HSE06 ΔSCF on r²SCAN geometries gives an O atom (neighbours Ga at 1.77 Å (which has 4 O), Ga at 1.82 Å (4 O); 3.6 Å from the defect) at an O vacancy with one H 2.1 Å away (charge -1; as H on metal; the missing O was bonded to 1 Ga and 2 Zn; the metals nearest to the vacant site are Zn at 1.4 Å, Ga at 1.6 Å, Zn at 2.8 Å, Zn at 3.4 Å and Zn at 3.6 Å) in a-InGaZnO4 (remark: not checked against measurements; a learned potential made the glass; metals trap two of the electrons, and in HSE06 such forms are almost never as stable as charge +1; without the cell's charged background, about 0.2 eV higher per unit of positive charge) a core-level O 1s binding-energy shift (relative to its element's mean in the defect-free film) of -0.20 eV. PBEsol ΔSCF on r²SCAN+rVV10 geometries gives a C atom (in C8H13Pt; bonded to 3 C and Pt) of the adsorbed product of the step Pt(MeCp)Me3 → Pt(MeCp)Me2* + Me* on clean Cu(111) surface (areal coverage of 1.14 per square nanometer) (remark: not checked against measurements; the product may have lower forms) a core-level C 1s binding-energy shift (relative to C bonded to 3 C and Pt in gaseous Pt(MeCp)Me3, after adding the adsorbate-free surface's work function) of -0.71 eV. r2SCAN predicts that Ga on V's site in V2AlC [P63/mmc] has a magnetic moment of Ga of 0 μB, a relaxation volume of 2.9 Å³, a shortest Ga-C distance of 2.16 Å and a shortest Ga-Al distance of 2.68 Å. r²SCAN ΔSCF on r²SCAN+rVV10 geometries predicts that an F atom (bonded to C; one of 6 alike) of intact adsorbed hexafluoroacetylacetone (enol) on bare Cu2O (111) substrate (areal coverage of 0.81 per square nanometer) (remark: its lab check passed, but had no case like this; another termination may be more stable; the surface is metastable, as it has a lower form; includes a rearrangement of the slab; at best metastable, as a reacted form is lower; less sure, as electrons probably drifted into a level that the hole pulls down) has a core-level F 1s binding energy (from the vacuum level of the adsorbate-free surface, calibrated to one measured line) of 692.50 eV. r²SCAN+rVV10 gives the etch step H2O2(g) → H2O (near the surface, with no covalent bond to it) + O (on the site's neighbour Si and the site's own Si), with the surface's Si-Si (the named bond) parted (the first reaction of H2O2 near the Si-Si back bond of (*Si)2(*SiH)Si(OH)) on silicon (100) surface in the 2×1 reconstruction with one hydrogen atom at each end of every dimer (periodic slab with a lateral area of 1.18 nm²) (remark: not checked against measurements) an adsorption energy before reaction (negative if bound) of -0.52 eV and a reaction energy (from the separated reactants to the product) of -5.40 eV. r2SCAN predicts that C_O–F_O in α-quartz silicon dioxide [P3221, No. 154] (spin-polarized, total moment 1 μB at charge state +2 and 0 μB at charge state +1, not the lowest-energy structure but a metastable one at charge state +1) (remark: one charge is never the lowest (negative U); a lower electronic state was found; the pair isn't bound at some charges; one vibration describes it poorly; such barriers missed their lab check, and real ones can be far lower) has a Marcus capture barrier (electron capture at charge +2) of 0.74 eV, a classical capture barrier from the configuration-coordinate curves (hole capture at charge +1) of 0.04 eV and a Marcus capture barrier (hole capture at charge +1) of 0.02 eV. r2SCAN gives O on F's site next to O on F's site in CaF2 [Fm-3m] (charge +1, D2h symmetry, local vibrational mode: the highest of 2, mainly a stretch of O-O) a harmonic wavenumber of 1184 cm-1 and a harmonic wavenumber (¹⁸O in place of ¹⁶O at both of the defect's O) of 1116 cm-1. PBEsol on r²SCAN geometries gives Rh diffusion by exchange with a vacancy in cubic hafnium mononitride (HfN) [Fm-3m, No. 225] (substituting for Hf, as a complex with a vacant Hf site) (remark: not checked against measurements) a solute-vacancy binding energy (positive if they attract) of -0.05 eV. ωB97X-D3(BJ) predicts that the product complex of the gas-phase ligand exchange Mo(CH3)3Cl2 + Al(CH3)3 → Mo(CH3)4Cl + Al(CH3)2Cl (doublet) has a Al-Cl distance (bond that the reaction forms) of 2.27 Å and a Al-Cl Mayer bond order (bond that the reaction forms) of 0.63. r²SCAN-D4/SMD//B3LYP-D4 with no outer waters predicts that the aqueous equilibrium [SiO2(OH)2]²⁻ + C9H7NO ⇌ [SiO2(C9H6NO)(OH)]²⁻ + H2O (ligand, in any protonation state: 8-hydroxyquinolinate) (remark: not checked against measurements, and ωB97M-V/SMD's mean absolute error on binding constants is 9.3 log units) has a log10 of the equilibrium constant at 25 °C of -2.1. HISS + transition-state theory with a kT/h prefactor gives a regular Si-O bond near the interface of Si4O5N2 on Si(001) (1.3 Å into the Si from interface 2, total charge 0, reaction: Si-O + H2 → Si-H + H-O) (remark: one path at one site in one model; not checked against measurements) a log10 of the zero-point-corrected forward rate per second (at 125 °C) of -3.4, a log10 of the zero-point-corrected forward rate per second (at 400 °C) of 3.5, a log10 of the zero-point-corrected reverse rate per second (at 125 °C) of -1.6 and a log10 of the zero-point-corrected reverse rate per second (at 400 °C) of 4.6. HSE06 gives Sc on Si's site in 4H-SiC [P63mc] (4H polytype, charge 0, spin 1/2, on the quasi-cubic site of Si, about Cs symmetry, nucleus: C with 3 Si at 1.86 to 1.88 Å and 1 Sc at 2.16 Å, with the most spin) a principal ¹³C hyperfine value (smallest in size) of 3.18 MHz, a principal ¹³C hyperfine value (middle in size) of 3.32 MHz, a principal ¹³C hyperfine value (largest in size) of 154 MHz and a core-polarization part of the isotropic ¹³C hyperfine coupling of -58.1 MHz.